Simulation summary

beta-gallium oxide [C2/m], Mg$_\text{Ga}$–Fe$_\text{Ga}$ pair, charge 0, spin 2, on the Ga site with 6 O at a mean 2.00 Å and the Ga site with 6 O at a mean 2.00 Å, about C1 symmetry, nucleus: Mg with 6 O at 1.99 to 2.16 Å, part of the defect, 3.05 Å from the atom with the most spin by HSE06 hybrid DFT (remark: the isotropic part lacks core polarization) -> isotropic ²⁵Mg hyperfine coupling a -0.58 MHz, axial ²⁵Mg hyperfine coupling b (A∥ = a + 2b) -0.20 MHz
MgO [Fm-3m], Li on Mg's site next to a vacancy of O, charge 0, spin 1/2, about C4v symmetry, nucleus: Mg with 5 O at 2.03 to 2.09 Å, with the most spin by PBEsol on HSE06 geometries (remark: the isotropic part lacks core polarization) -> isotropic ²⁵Mg hyperfine coupling a -17.5 MHz, axial ²⁵Mg hyperfine coupling b (A∥ = a + 2b) -1.62 MHz
wurtzite aluminum nitride [P6$_{3}$mc], O$_\text{N}$–Mg$_\text{Al}$ pair, charge +1, spin 1/2, about Cs symmetry, nucleus: Mg with 3 N at 1.98 to 2.21 Å and 1 O at 2.02 Å, part of the defect, 2.21 Å from the atom with the most spin by HSE06 hybrid DFT (remark: the isotropic part lacks core polarization) -> isotropic ²⁵Mg hyperfine coupling a 10.4 MHz, axial ²⁵Mg hyperfine coupling b (A∥ = a + 2b) -2.04 MHz
4H-silicon carbide, Mg$_\text{Si}$–Mg$_\text{Si}$ pair, 4H polytype, charge +1, spin 5/2, on the hexagonal site of Si and the quasi-cubic site of Si, about Cs symmetry, nucleus: Mg with 4 C at 2.08 to 2.13 Å, part of the defect, 2.08 Å from the atom with the most spin, mean of 2 alike by PBEsol on HSE06 geometries (remark: not a gapped ground state in this method; the isotropic part lacks core polarization) -> isotropic ²⁵Mg hyperfine coupling a 1.69 MHz, axial ²⁵Mg hyperfine coupling b (A∥ = a + 2b) 0.34 MHz
h-boron nitride [P6$_{3}$/mmc], Mg$_\text{B}$–C$_\text{B}$ pair, at the measured lattice, charge -1, spin 1/2, about C1 symmetry, nucleus: Mg with 4 N at 1.88 to 2.23 Å, part of the defect, 2.75 Å from the atom with the most spin by PBEsol on HSE06 geometries (remark: this charge is never the stable one; the isotropic part lacks core polarization) -> isotropic ²⁵Mg hyperfine coupling a -5.72 MHz, axial ²⁵Mg hyperfine coupling b (A∥ = a + 2b) -0.59 MHz
monoclinic hafnium oxide, W$_\text{Hf}$–Mg$_\text{Hf}$ pair, charge -2, spin 1, about C1 symmetry, nucleus: Mg with 6 O at 2.03 to 2.25 Å, part of the defect, 3.16 Å from the atom with the most spin by r2SCAN on HSE06 geometries (remark: the isotropic part lacks core polarization) -> isotropic ²⁵Mg hyperfine coupling a -0.92 MHz, axial ²⁵Mg hyperfine coupling b (A∥ = a + 2b) -0.14 MHz